Computed values

We ran rev-vdW-DF2 on W2SSe3 [P3m1] ((0001) biaxial strain, ε = -2.4%) and found that its energy relative to the unstrained cell is 18.46 meV/atom and its mean in-plane stress, positive in tension is -6.341 GPa.